| formula | space group | system | theory | remark | result |
|---|---|---|---|---|---|
| HfZrSi2O8 | I-4m2 | (110) in-plane biaxial strain of -3% | PBEsol | - | hole mass (harmonic mean over directions) 2.295 m_e; mean in-plane stress, positive in tension -10.60 GPa |
| K2NaCl3 (potassium sodium chloride) | I4/mmm | (001) in-plane biaxial strain of -2% | r2SCAN | - | hole mass (harmonic mean over directions) 1.876 m_e |
| Pb3ZrTi2O9 (lead zirconium titanium oxide) | Pm | uniaxial strain ∥ [010]: -0.5% | r2SCAN | doubtful | hole mass (harmonic mean over directions) 0.563 m_e |
| SnSi5Ge6 | C2 | (010) in-plane biaxial strain of -1% | GFN1-xTB (tight binding) | - | hole mass (harmonic mean over directions) 0.176 m_e; energy relative to the unstrained cell 1.644 meV/atom; mean in-plane stress, positive in tension -1.117 GPa |
| hafnium germanate (HfGeO4) | Pmn2_1 | - | LDA+U | - | hole mass (harmonic mean over directions) 1.702 m_e |
| SnGe2O6 | C2 | (001) in-plane biaxial strain of +1.2% | TPSS | doubtful | hole mass (harmonic mean over directions) 4.902 m_e |
| Al3InN4 (aluminum indium nitride) | Cm | uniaxial strain ∥ [010]: -1.5% | PBEsol | doubtful | hole mass (harmonic mean over directions) 0.735 m_e |
| Zr3Se2S4 | P-1 | -0.5% biaxial strain in the (001) plane | PBEsol | - | hole mass (harmonic mean over directions) 0.666 m_e |